Simulation summary

r²SCAN gives an In atom (bonded to 6 O; 3.90 Å from the defect) at an O vacancy (charge 0; the missing O was bonded to 2 In and 1 Ga; nearest metals Ga at 1.5 Å, In at 1.6 Å, In at 2.3 Å, In at 3.2 Å and In at 3.5 Å) in amorphous In-Ga-Zn oxide (In:Ga:Zn = 10:1:1) (remark: not checked against measurements; a learned potential made the glass; with the core hole its sign may differ) an initial-state In 1s binding-energy shift (relative to its element's mean in the defect-free film) of 0.30 eV and an initial-state In 1s binding-energy shift (relative to the same atom without the defect) of 0.14 eV.
HSE predicts that Rh on Hf's site in monoclinic HfO2 (space group P21/c) (charge -2, spin 1/2, about C1 symmetry, nucleus: Rh with 5 O at 2.02 to 2.20 Å, part of the defect and with the most spin) has a net spin on the atom (in its Voronoi cell) of 0.817 electrons, a net s spin on the atom (in its PAW sphere) of 0.005 electrons, a net p spin on the atom (in its PAW sphere) of 0.002 electrons and a net d spin on the atom (in its PAW sphere) of 0.784 electrons.
ωB97M-V//ωB97X-D3(BJ) predicts that the gas-phase oxidative addition Ir(EtCp)(CO) + CH4 → IrH(EtCp)(CH3)(CO) (remark: this method missed its lab check on transition metals' reaction enthalpies; strong spin-orbit coupling is left out) has a reaction enthalpy at 298 K of -162.2 kJ/mol, a Gibbs energy of reaction at 100 °C and 1 bar of -100.0 kJ/mol, a Gibbs energy of reaction at 200 °C and 1 bar of -83.7 kJ/mol, a Gibbs energy of reaction at 300 °C and 1 bar of -67.5 kJ/mol and a Gibbs energy of reaction at 400 °C and 1 bar of -51.7 kJ/mol.
HSE predicts that Os on the Ga site (OsGa) in GaN (charge state +2, total spin 1/2, point group approx. Cs) has a net spin on all the Ga atoms of 0.08 electrons, a net spin on all the N atoms of 0.29 electrons and a net spin on all the Os atoms of 0.63 electrons.
optB88-vdW//rev-vdW-DF2 gives the reaction CH3C(O)2CHC(CH)O* + O* → CH3C(O)2CHC(C)O* + OH* on Rh(100) (remark: not checked against measurements) a reaction energy (each species adsorbed separately) of -0.02 eV.
r²SCAN ΔSCF on r²SCAN+rVV10 geometries predicts that a Si atom (bonded to H and 3 C) of intact adsorbed SiHMe3 on bare cubic TaN(100), distorted (coverage 0.65 per nm²) (remark: not checked against measurements; the thin slab distorts; the surface is metastable, as it has a lower form; the slab is probably too thin, so it may be 0.4 eV off; at best metastable, as a reacted form is lower) has an initial-state part of the Si 2p3/2 shift (relative to Si bonded to H and 3 C in gaseous SiHMe3, after adding the adsorbate-free surface's work function) of 1.41 eV.
binary-encounter-Bethe (BEB) theory on Hartree-Fock orbitals with an ωB97M-V threshold gives gaseous SiI(OMe) (name: iodo(methoxo)silicon) (remark: this method missed its lab check) a peak total electron-impact ionization cross section of 12.6 Å².
ωB97M-V/SMD//B3LYP-D4 gives the aqueous cleavage of the Si-Si bond of SiF-Si at a corner of a ten-atom cage cut from silicon and capped with H, as on a (111) face (a cluster model of silicon) by water (helped by NH3) (3 additional explicit H₂O, etchant at 1 mol L⁻¹, associative reaction path) (remark: this method missed its lab check) a Gibbs energy of the reactant complex relative to the separated reactants (25 °C) of 30.6 kJ/mol, a Gibbs energy of the first transition state relative to the separated reactants (Si-O forms and H transfer, 25 °C) of 49.5 kJ/mol, a Gibbs energy of the first intermediate relative to the separated reactants (adduct, 25 °C) of 18.4 kJ/mol, a Gibbs energy of the second intermediate relative to the separated reactants (with the bond broken and a new group on the center, 25 °C) of 29.2 kJ/mol, a Gibbs energy of the third transition state relative to the separated reactants (H transfer, 25 °C) of 49.8 kJ/mol and a Gibbs energy of the product complex relative to the separated reactants (25 °C) of -62.6 kJ/mol.
r²SCAN+rVV10 predicts that the band of the Si-N stretch of NH2 bonded to Si (3 modes per cell) at the reacting site after the step N-H* + MoO2Cl2 → N-MoO2Cl* + HCl on Si(100)-2×1 saturated with one NH2 and one H per dimer (NH2 groups aligned on one side of the row) (supercell cross-section 1.2 nm²) (remark: the product may have lower forms) has a harmonic wavenumber of the band's lowest mode of 782 cm-1 and a harmonic wavenumber of the band's highest mode of 824 cm-1.
HISS predicts that a H interstitial defect adjacent to a vacant In site (H_i–Va_In) in InGaZnO4 (space group P2/m) (cation-ordered structure, In site coordinated by 6 O, average distance 2.19 Å, total magnetic moment 1 μB for q = -1 and 0 μB for q = -2) (remark: this method missed its lab check) has a transition level above valence band (-1/-2) of 1.85 eV and a transition level below conduction band (-1/-2) of 2.19 eV.
HSE gives Hf on the Al site adjacent to C on the N site (HfAl–CN) in AlN (charge -1, spin 1/2, about Cs symmetry, nucleus: Al with 4 N at 1.85 to 1.90 Å, 5.32 Å from the atom with the most spin, mean of 2 alike) (remark: the sign means little, as η is near 1) a quadrupole coupling eQVzz/h of ²⁷Al of 3.01 MHz and a field-gradient asymmetry η of 0.98.
rev-vdW-DF2 gives Ni(iPr-dad) adsorbed on Al-terminated Ni2Al3(10-11) (iPr-dad: 1,4-diisopropyl-1,4-diazabutadiene) a shortest bond from adsorbate Ni to surface Al of 2.34 Å, a shortest bond from adsorbate C to surface Al of 2.24 Å, a shortest bond from adsorbate N to surface Al of 1.98 Å, a longest C-C bond length within the adsorbate of 1.53 Å, a Ni-N bond length within the adsorbate of 1.95 Å and a longest C-N bond length within the adsorbate of 1.50 Å.
ωB97M-V/SMD//B3LYP-D4 with 12 explicit outer waters gives the monocation [Zn(C5H10NO2S)(H2O)3]⁺ in water solution (octahedral, singlet, ligand bound by 1 amine N, 1 carboxyl O and 1 thioether S; ligand, in any protonation state: L-methioninate) a total intrinsic atomic orbital charge on the outer waters of 0.20 e.
ωB97M-V/SMD//B3LYP-D4 with 12 explicit outer waters and a learned potential's vibrations predicts that the aqueous conversion of [TeO(C3H3O4)2(OH)3]⁻ (octahedral, singlet, ligand bound by 2 carboxyl O, protonated at carboxyl O ×2) to [Te(C3H2O4)(C3H3O4)(OH)4]⁻ (octahedral, singlet, ligand bound by 2 carboxyl O, protonated at carboxyl O) (balanced by liquid water; ligand, in any protonation state: malonate) (remark: not checked against measurements; unsure by about 10 kJ/mol) has a standard Gibbs energy change at 25 °C of 8.0 kJ/mol.
r²SCAN ΔSCF predicts that an In atom (neighbours O at 2.11, 2.18, 2.18 and 2.20 Å; H at 1.79 Å; nearest metal Ga at 2.82 Å; 1.79 Å from the defect) at interstitial H (charge -1; as H on metal; nearest metals In at 1.8 Å, In at 2.1 Å, Ga at 2.7 Å, Ga at 2.8 Å and In at 3.2 Å) in a-InGaZnO (In:Ga:Zn = 2:3:1) (remark: not checked against measurements; a learned potential made the glass; the structure isn't a minimum in HSE06; usually not the lowest form at this charge; includes a lasting rearrangement of the glass; without the cell's charged background, about 0.2 eV higher per unit of positive charge) has a core-level In 3d binding-energy shift (relative to its element's mean in the defect-free film) of 0.33 eV.
r²SCAN+rVV10//rev-vdW-DF2 predicts that the reaction Ir(CH2CHCH2)3* → Ir(CH2CHCH2)2* + CH2CHCH2* on Ir(111) precovered with 1.9 CH2CHCH2 per nm² (1.61 nm² cell) (remark: the same calculation in rev-vdW-DF2 missed its lab check on clean surfaces' barriers) has an activation barrier from the adsorbed reactant of 0.65 eV.
r²SCAN predicts that brittle cleavage parallel to the (10-11) crystallographic plane of Hf (space group P6_3/mmc) (cut across the 2.02 Å interlayer gap) (remark: r2SCAN probably overstates the clean faces' magnetism) has a rigid separation energy (at a rigid opening of 1.4 Å) of 2.188 J/m², a rigid separation energy (at a rigid opening of 1.9 Å) of 2.862 J/m², a rigid separation energy (at a rigid opening of 2.6 Å) of 3.486 J/m², a rigid separation energy (at a rigid opening of 3.6 Å) of 3.894 J/m² and a rigid separation energy (rigidly separated, far apart) of 4.056 J/m².
RPBE on r²SCAN geometries gives Ca solute in V2N (space group P-31m) (rich limits from the elemental reference phases or the onset of spontaneous vacancy formation, neglecting secondary compound phases) (remark: the same calculation in r2SCAN missed its lab check) an equilibrium activation energy of diffusion by V vacancies, from its most stable site (V-rich) of 4.56 eV and an equilibrium activation energy of diffusion by V vacancies, from its most stable site (N-rich) of 3.29 eV.
rev-vdW-DF2//r²SCAN+rVV10 gives the etch reaction LaF3(s) + PEt3(g) → LaF3(PEt3)(g) of bulk crystalline LaF3 (space group P-3c1) (remark: only r2SCAN+rVV10 has a lab check's verdict) an overall reaction energy per atom removed of 3.02 eV.
r²SCAN predicts that vanadium on the Si site adjacent to Sc on the Si site in 4H-SiC (kk configuration on Si sites, total magnetic moment 1 μ_B for q = -1 and 2 μ_B for q = -2) (remark: the pair isn't bound at some charges; such energies were too low in their lab check) has a vertical photoionization energy (electron release from charge -2) of 0.48 eV and a vertical emission energy if radiative (hole capture at charge -2) of 2.13 eV.
r²SCAN ΔSCF on HSE06 geometries predicts that an O atom (bonded to 2 Si at 1.61 to 1.65 Å with an angle of 145°; 4.0 Å from the defect's centre; 0.4 Å into the amorphous SiO2 from the interface) at interstitial O (charge 0; 2.0 Å into the Si from the interface) in a stack of SiO2-covered Si(110) (remark: atoms' shifts narrowly missed their lab check; one small model of the interface) has a core-level O 1s binding-energy shift (relative to the same atom without the defect) of 0.09 eV.
RPBE on rescaled r²SCAN geometries predicts that C trapped at a vacancy of Nb in NbN (space group P-6m2) (C next to 1 N, host N displaced off the lattice sites, including the vacancy's formation, C taken from CH4 with release of H2, removed Nb referred to the pure element) (remark: not checked against measurements) has a solution energy (without zero-point energy) of 7.34 eV and a solution energy (with zero-point energy from r2SCAN) of 6.83 eV.
HSE06 (relaxed in HSE06) predicts that the H_i defect in amorphous In-Ga-Sn-Zn oxide (In:Ga:Sn:Zn = 2:1:1:2) (145-atom model no. 2) (remark: a learned potential made the glass; the activation energy is too high, to judge by measurements on In-Ga-Zn oxides) has a long-range migration barrier from the deepest site (charge +1) of 1.33 eV.
PBEsol (partly with r²SCAN force constants) + T-matrix and Boltzmann transport gives Se on N's site in beta-Si3N4 (space group P63/m) (2c (on the threefold axis) N site, charge -1, no free-carrier scattering, 1e20 defects/cm³) (remark: the same calculation in r2SCAN missed its lab check on dopants that give free carriers; this method makes the pure crystal's conductivity far too high) a mean phonon-defect scattering rate from the mass change alone (2 THz) of 1.1 ns⁻¹, a mean phonon-defect scattering rate from the mass change alone (3 THz) of 8.6 ns⁻¹, a mean phonon-defect scattering rate from the mass change alone (4 THz) of 52 ns⁻¹, a mean phonon-defect scattering rate from the mass change alone (6 THz) of 110 ns⁻¹, a mean phonon-defect scattering rate from the mass change alone (8 THz) of 60 ns⁻¹ and a mean phonon-defect scattering rate from the mass change alone (12 THz) of 54 ns⁻¹.
r²SCAN predicts that an O atom (bonded to 3 In and 1 Ga; 2.85 Å from the defect) at an O vacancy (charge 0; the missing O was bonded to 4 In; nearest metals In at 1.8 Å, In at 2.1 Å, In at 2.4 Å, In at 2.6 Å and In at 3.8 Å) in a-InGaZnO (In:Ga:Zn = 3:1:1) (remark: not checked against measurements; a learned potential made the glass; with the core hole its sign may differ) has an initial-state O 1s binding-energy shift (relative to its element's mean in the defect-free film) of 0.74 eV and an initial-state O 1s binding-energy shift (relative to the same atom without the defect) of 0.29 eV.
r²SCAN gives the C-F pair, with C interstitial and F substituting off-center for Ru, in Ru (space group P6₃/mmc, no. 194) (96-site supercell) (remark: not checked against measurements; may include binding to the vacancy beside F; the interaction reaches far, so further shells and periodic images may matter) a binding energy (of the most stable configuration found, positive if they attract) of 0.877 eV.
optB88-vdW//rev-vdW-DF2 gives SiHCl2 adsorbed on Si-terminated CoSi2(111) precovered with 9.0 Cl per nm² (1.12 nm² cell) (remark: the same calculation in rev-vdW-DF2 missed its lab check on clean surfaces; may include a further rebuilding of the surface) a formation energy (against HCl(g), SiH4(g) and H2(g)) of -0.75 eV and a change in adsorption energy from the clean surface (positive if weaker) of 1.90 eV.
rev-vdW-DF2//r²SCAN+rVV10 predicts that SiH2Cl2 adsorbed on tetragonal SrTiO3(001) with a hydroxylated SrO termination carrying 3.3 OH shared between two Sr atoms and 3.3 lattice OH per square nanometre (associative (non-dissociative) adsorption at 0.83 nm⁻²) (remark: not checked against measurements; partly dissociated, with a bond stretched by over 18%; the real surface's reconstruction is left out; the surface is metastable, as it has a lower form; at best metastable, as a reacted form is lower in r2SCAN+rVV10; a bond of the surface opens) has an adsorption energy (negative if bound) of -2.19 eV.
PBEsol + non-self-consistent spin-orbit coupling on rescaled r²SCAN geometries predicts that a freestanding 1.16 nm thick membrane with (100) surface orientation, made of Mo3Si (space group Pm-3n) (9-atomic-layer film at 300 K, mixed Mo–Si termination at each surface, current flow along the less conducting <100> direction in the film plane) (remark: not checked against measurements) has a ballistic conductance per width of 10.1 G₀/nm, a ballistic conductance per cross-sectional area of 0.677 ×10¹⁵ S/m², a ratio to the bulk's ballistic conductance per area of 0.841 and a ratio to the bulk's conductivity (at the same constant relaxation time) of 0.544.
TASK predicts that a regular Ge–Ge linkage near the (001) Ge/GeO2 interface (model #2) (0.3 Å into the Ge from interface 1, at a site bonded to 3 Ge + 1 O) (remark: one site in one model; one charge is only metastable; the same calculation in HSE06 missed its lab check) has a transition level above valence band of Ge (+2/0) of -1.20 eV.
TASK predicts that Sn on Ga's site with added H near the interface of amorphous SiO2 on β-Ga2O3(-201) (2.6 Å on the β-Ga2O3 side of interface 1) (remark: one site in one model; includes a wider rearrangement of the stack; the same calculation in HSE06 missed its lab check) has a transition level above valence band of β-Ga2O3 (+2/0) of 3.05 eV.
G0W0@ωB97X-D3(BJ)//ωB97X-D3(BJ) gives gaseous TeO2(OH)2 (name: dihydroxodioxotellurium) (remark: not checked against measurements) a binding energy of occupied level 8 (counted from the highest, with levels of like energy grouped) of 19.0 eV, a binding energy of occupied level 9 (counted from the highest, with levels of like energy grouped) of 21.4 eV, a binding energy of occupied level 10 (counted from the highest, with levels of like energy grouped) of 29.4 eV, a binding energy of occupied level 11 (counted from the highest, with levels of like energy grouped) of 30.3 eV, a binding energy of occupied level 12 (counted from the highest, with levels of like energy grouped) of 32.7 eV and a binding energy of occupied level 13 (counted from the highest, with levels of like energy grouped) of 33.6 eV.